tetragonal SrB2C2 (space group I4/mcm), at T = 600 K
functional: r²SCAN
median v_g (heat carriers, highest-κ direction): 6.4 km s⁻¹
median lifetime of heat-carrying phonons along the direction of highest thermal conductivity: 1.4 ps

CdO (space group F-43m), at 300 K
functional: r²SCAN
cubic anharmonic force as a percentage of the harmonic force at classical thermal displacements: 26
four-phonon share of heat-carrying phonon scattering in per cent: 20
tunnelling contribution as a percentage of thermal conductivity: 1

Cu2MgSnS4 (space group I-42m)
functional: r²SCAN
rms thermal displacement of S atoms parallel to c at 298 K: 0.100 Å
rms vibrational amplitude of sulfur in a direction perpendicular to c at 298 K: 0.103 Å

orthorhombic KAuS (space group Cmcm), at T = 300 K
functional: r2SCAN+rVV10
cubic anharmonic force as a percentage of the harmonic force at classical thermal displacements: 24
four-phonon share of heat-carrying phonon scattering in per cent: 19
tunnelling contribution as a percentage of thermal conductivity: 6

MnVF4 (space group Cmmm), at 300 K
functional: r2SCAN+U
median v_g (heat carriers, highest-κ direction): 2.7 km s⁻¹
median lifetime of heat-carrying phonons along the direction of highest thermal conductivity: 4.8 ps

tetragonal ThFeAsN (space group P4/nmm), at T = 600 K
functional: r²SCAN
median phonon group velocity (heat-carrying modes, minimum-κ direction): 1.7 km s⁻¹
τ_median of heat carriers along the axis of smallest κ: 48 ps

Cu3(SeO3)2F2 (space group C2/m)
functional: r2SCAN+rVV10 and HSE06
optical permittivity ε_opt: 3.44
RI: 1.85
birefringence magnitude: 0.203
sub-gap reflectivity R: 0.090
electronic part of the polarisability (α_el): 18.1 Å³ per formula unit
ω_LO,max: 872 cm-1

Na2In2SiS6 (space group Cc)
functional: r²SCAN
elastic constant C11: 41.0 GPa
elastic constant C12: 24.2 GPa
elastic constant C13: 19.4 GPa
elastic constant C22: 30.2 GPa
elastic constant C23: 13.3 GPa
elastic constant C33: 44.3 GPa